Computed values

We ran PBEsol (partly with r²SCAN force constants) + T-matrix and Boltzmann transport on Pt on Si's site in zinc-blende GeSi in F-43m (ordered model, neutral, 1e20 defects/cm³) (remark: the same calculation in r2SCAN missed its lab check; rough, as its electronic state depends on the k-points; the real, disordered material conducts heat much less well; rough, as an atom is too loosely held to be harmonic; the force constants are rough) and found that its mean rate of pure mass-difference scattering of phonons by defects at 0.5 THz is 0.070 ns⁻¹, its mean rate of pure mass-difference scattering of phonons by defects at 1 THz is 1.7 ns⁻¹, its mean rate of pure mass-difference scattering of phonons by defects at 1.5 THz is 26 ns⁻¹, its mean rate of pure mass-difference scattering of phonons by defects at 2 THz is 190 ns⁻¹, its mean rate of pure mass-difference scattering of phonons by defects at 3 THz is 33 ns⁻¹ and its mean rate of pure mass-difference scattering of phonons by defects at 4 THz is 34 ns⁻¹. We ran PBEsol (partly with r²SCAN force constants) + T-matrix and Boltzmann transport on La on Si's site in 4H-SiC in P63mc (4H polytype, quasi-cubic (k) Si site, charge -1, no free-carrier scattering, 1e20 defects/cm³) (remark: the same calculation in r2SCAN missed its lab check on dopants that give free carriers; from a small supercell, whose images affect the defect strongly) and found that its mean rate of pure mass-difference scattering of phonons by defects at 2 THz is 1.8 ns⁻¹, its mean rate of pure mass-difference scattering of phonons by defects at 3 THz is 17 ns⁻¹, its mean rate of pure mass-difference scattering of phonons by defects at 4 THz is 180 ns⁻¹, its mean rate of pure mass-difference scattering of phonons by defects at 6 THz is 170 ns⁻¹, its mean rate of pure mass-difference scattering of phonons by defects at 8 THz is 64 ns⁻¹ and its mean rate of pure mass-difference scattering of phonons by defects at 12 THz is 65 ns⁻¹. We ran PBEsol (partly with r²SCAN force constants) + T-matrix and Boltzmann transport on S incorporated on the N sublattice in wurtzite GaN in P63mc (charge +1, no free-carrier scattering, 1e20 defects/cm³) (remark: the same calculation in r2SCAN missed its lab check on dopants that give free carriers) and found that its mean rate of pure mass-difference scattering of phonons by defects at 1 THz is 0.0032 ns⁻¹, its mean rate of pure mass-difference scattering of phonons by defects at 1.5 THz is 0.016 ns⁻¹, its mean rate of pure mass-difference scattering of phonons by defects at 2 THz is 0.053 ns⁻¹, its mean rate of pure mass-difference scattering of phonons by defects at 3 THz is 0.29 ns⁻¹, its mean rate of pure mass-difference scattering of phonons by defects at 4 THz is 1.4 ns⁻¹ and its mean rate of pure mass-difference scattering of phonons by defects at 6 THz is 1.3 ns⁻¹. When Hf incorporated on the B sublattice in zinc-blende BN (charge +1, no free-carrier scattering, 1e20 defects/cm³) is calculated with r²SCAN + T-matrix and Boltzmann transport (remark: this method missed its lab check on dopants that give free carriers), the mean rate of pure mass-difference scattering of phonons by defects at 3 THz is 8.6 ns⁻¹, the mean rate of pure mass-difference scattering of phonons by defects at 4 THz is 71 ns⁻¹, the mean rate of pure mass-difference scattering of phonons by defects at 6 THz is 630 ns⁻¹, the mean rate of pure mass-difference scattering of phonons by defects at 8 THz is 110 ns⁻¹, the mean rate of pure mass-difference scattering of phonons by defects at 12 THz is 55 ns⁻¹ and the mean rate of pure mass-difference scattering of phonons by defects at 16 THz is 54 ns⁻¹. We ran PBEsol (partly with r²SCAN force constants) + T-matrix and Boltzmann transport on Ta incorporated on the Zn sublattice in B4 ZnO (charge +3, no free-carrier scattering, 1e20 defects/cm³) (remark: the same calculation in r2SCAN missed its lab check on dopants that give free carriers; the longest shear waves are probably too slow) and found that its mean rate of pure mass-difference scattering of phonons by defects at 0.5 THz is 0.043 ns⁻¹ and its mean rate of pure mass-difference scattering of phonons by defects at 1 THz is 0.86 ns⁻¹. When Na incorporated on the Al sublattice in cubic AlP (charge -2, no free-carrier scattering, 1e20 defects/cm³) is calculated with PBEsol (partly with r²SCAN force constants) + T-matrix and Boltzmann transport (remark: the same calculation in r2SCAN missed its lab check on dopants that give free carriers), the mean rate of pure mass-difference scattering of phonons by defects at 1 THz is 0.00092 ns⁻¹, the mean rate of pure mass-difference scattering of phonons by defects at 1.5 THz is 0.0053 ns⁻¹, the mean rate of pure mass-difference scattering of phonons by defects at 2 THz is 0.020 ns⁻¹, the mean rate of pure mass-difference scattering of phonons by defects at 3 THz is 0.22 ns⁻¹, the mean rate of pure mass-difference scattering of phonons by defects at 4 THz is 1.2 ns⁻¹ and the mean rate of pure mass-difference scattering of phonons by defects at 6 THz is 1.8 ns⁻¹. When Mg incorporated on the Zn sublattice in zinc-blende ZnSe in F-43m (neutral, 1e20 defects/cm³) is calculated with HSE06 (partly with r²SCAN force constants) + T-matrix and Boltzmann transport (remark: the same calculation in r2SCAN missed its lab check), the mean rate of pure mass-difference scattering of phonons by defects at 0.5 THz is 0.0072 ns⁻¹, the mean rate of pure mass-difference scattering of phonons by defects at 1 THz is 0.14 ns⁻¹, the mean rate of pure mass-difference scattering of phonons by defects at 1.5 THz is 1.1 ns⁻¹, the mean rate of pure mass-difference scattering of phonons by defects at 2 THz is 6.7 ns⁻¹ and the mean rate of pure mass-difference scattering of phonons by defects at 3 THz is 41 ns⁻¹. When Ge on Zn's site in ZnInGaO4 in R3m (ordered model, charge +2, no free-carrier scattering, 1e20 defects/cm³) is calculated with HSE06 (partly with r²SCAN force constants) + T-matrix and Boltzmann transport (remark: the same calculation in r2SCAN missed its lab check on dopants that give free carriers; the real, disordered material conducts heat much less well), the mean rate of pure mass-difference scattering of phonons by defects at 0.5 THz is 5.9e-05 ns⁻¹, the mean rate of pure mass-difference scattering of phonons by defects at 1 THz is 0.0010 ns⁻¹, the mean rate of pure mass-difference scattering of phonons by defects at 1.5 THz is 0.0059 ns⁻¹, the mean rate of pure mass-difference scattering of phonons by defects at 2 THz is 0.025 ns⁻¹, the mean rate of pure mass-difference scattering of phonons by defects at 3 THz is 0.36 ns⁻¹ and the mean rate of pure mass-difference scattering of phonons by defects at 4 THz is 1.7 ns⁻¹. We ran PBEsol (partly with r²SCAN force constants) + T-matrix and Boltzmann transport on Ba on Ga's site in zinc-blende GaAs in F-43m (charge -1, Ba relaxed off the site, no free-carrier scattering, 1e20 defects/cm³) (remark: the same calculation in r2SCAN missed its lab check on dopants that give free carriers; from a small supercell, whose images affect the defect strongly; rough, as an atom is too loosely held to be harmonic) and found that its mean rate of pure mass-difference scattering of phonons by defects at 0.5 THz is 0.014 ns⁻¹, its mean rate of pure mass-difference scattering of phonons by defects at 1 THz is 0.35 ns⁻¹, its mean rate of pure mass-difference scattering of phonons by defects at 1.5 THz is 6.6 ns⁻¹, its mean rate of pure mass-difference scattering of phonons by defects at 2 THz is 27 ns⁻¹, its mean rate of pure mass-difference scattering of phonons by defects at 3 THz is 14 ns⁻¹ and its mean rate of pure mass-difference scattering of phonons by defects at 4 THz is 5.3 ns⁻¹. We ran PBEsol (partly with r²SCAN force constants) + T-matrix and Boltzmann transport on Ge incorporated on the As sublattice in cubic BAs (charge -1, no free-carrier scattering, 1e20 defects/cm³) (remark: the same calculation in r2SCAN missed its lab check on dopants that give free carriers; the change in the bonds probably reaches beyond the atoms calculated) and found that its mean rate of pure mass-difference scattering of phonons by defects at 1.5 THz is 0.00024 ns⁻¹, its mean rate of pure mass-difference scattering of phonons by defects at 2 THz is 0.00083 ns⁻¹, its mean rate of pure mass-difference scattering of phonons by defects at 3 THz is 0.0056 ns⁻¹, its mean rate of pure mass-difference scattering of phonons by defects at 4 THz is 0.037 ns⁻¹, its mean rate of pure mass-difference scattering of phonons by defects at 6 THz is 0.19 ns⁻¹ and its mean rate of pure mass-difference scattering of phonons by defects at 8 THz is 0.31 ns⁻¹. We ran PBEsol (partly with r²SCAN force constants) + T-matrix and Boltzmann transport on F incorporated on the O sublattice in cubic In2O3 (charge +1, no free-carrier scattering, 1e20 defects/cm³) (remark: the same calculation in r2SCAN missed its lab check on dopants that give free carriers; the change in the bonds probably reaches beyond the atoms calculated) and found that its mean rate of pure mass-difference scattering of phonons by defects at 0.5 THz is 1.1e-05 ns⁻¹, its mean rate of pure mass-difference scattering of phonons by defects at 1 THz is 0.00017 ns⁻¹, its mean rate of pure mass-difference scattering of phonons by defects at 1.5 THz is 0.00086 ns⁻¹, its mean rate of pure mass-difference scattering of phonons by defects at 2 THz is 0.0027 ns⁻¹, its mean rate of pure mass-difference scattering of phonons by defects at 3 THz is 0.0089 ns⁻¹ and its mean rate of pure mass-difference scattering of phonons by defects at 4 THz is 0.011 ns⁻¹. We ran r²SCAN + T-matrix and Boltzmann transport on Nb incorporated on the Si sublattice in beta-Si3N4 (charge +1, no free-carrier scattering, 1e20 defects/cm³) (remark: this method missed its lab check on dopants that give free carriers; this method makes the pure crystal's conductivity far too high) and found that its mean rate of pure mass-difference scattering of phonons by defects at 2 THz is 0.83 ns⁻¹, its mean rate of pure mass-difference scattering of phonons by defects at 3 THz is 7.3 ns⁻¹, its mean rate of pure mass-difference scattering of phonons by defects at 4 THz is 25 ns⁻¹, its mean rate of pure mass-difference scattering of phonons by defects at 6 THz is 160 ns⁻¹, its mean rate of pure mass-difference scattering of phonons by defects at 8 THz is 89 ns⁻¹ and its mean rate of pure mass-difference scattering of phonons by defects at 12 THz is 60 ns⁻¹. We ran HSE06 (partly with r²SCAN force constants) + T-matrix and Boltzmann transport on Se incorporated on the O sublattice in β-Ga2O3 (threefold (two octahedral Ga neighbors) O site, neutral, 1e20 defects/cm³) (remark: the same calculation in r2SCAN missed its lab check; the longest shear waves are probably too slow) and found that its mean rate of pure mass-difference scattering of phonons by defects at 1 THz is 0.067 ns⁻¹. When Au incorporated on the In sublattice in cubic InP in F-43m (neutral, 2 unpaired electrons, 1e20 defects/cm³) is calculated with r²SCAN + T-matrix and Boltzmann transport (remark: this method missed its lab check; leaves out scattering by the defect's spin or reorientation; sensitive to a small gap between the defect's levels), the mean rate of pure mass-difference scattering of phonons by defects at 0.5 THz is 0.029 ns⁻¹, the mean rate of pure mass-difference scattering of phonons by defects at 1 THz is 0.91 ns⁻¹, the mean rate of pure mass-difference scattering of phonons by defects at 1.5 THz is 24 ns⁻¹, the mean rate of pure mass-difference scattering of phonons by defects at 2 THz is 23 ns⁻¹ and the mean rate of pure mass-difference scattering of phonons by defects at 3 THz is 13 ns⁻¹. When N incorporated on the O sublattice in argutite (GeO2) (charge -1, no free-carrier scattering, 1e20 defects/cm³) is calculated with r²SCAN + T-matrix and Boltzmann transport (remark: this method missed its lab check on dopants that give free carriers), the mean rate of pure mass-difference scattering of phonons by defects at 1.5 THz is 0.00011 ns⁻¹, the mean rate of pure mass-difference scattering of phonons by defects at 2 THz is 0.00034 ns⁻¹, the mean rate of pure mass-difference scattering of phonons by defects at 3 THz is 0.0016 ns⁻¹, the mean rate of pure mass-difference scattering of phonons by defects at 4 THz is 0.0044 ns⁻¹, the mean rate of pure mass-difference scattering of phonons by defects at 6 THz is 0.034 ns⁻¹ and the mean rate of pure mass-difference scattering of phonons by defects at 8 THz is 0.23 ns⁻¹. We ran PBEsol (partly with r²SCAN force constants) + T-matrix and Boltzmann transport on Mo incorporated on the Al sublattice in α-Al2O3 (charge +3, no free-carrier scattering, 1e20 defects/cm³) (remark: the same calculation in r2SCAN missed its lab check on dopants that give free carriers) and found that its mean rate of pure mass-difference scattering of phonons by defects at 2 THz is 0.68 ns⁻¹, its mean rate of pure mass-difference scattering of phonons by defects at 3 THz is 5.4 ns⁻¹, its mean rate of pure mass-difference scattering of phonons by defects at 4 THz is 38 ns⁻¹, its mean rate of pure mass-difference scattering of phonons by defects at 6 THz is 160 ns⁻¹, its mean rate of pure mass-difference scattering of phonons by defects at 8 THz is 75 ns⁻¹ and its mean rate of pure mass-difference scattering of phonons by defects at 12 THz is 38 ns⁻¹.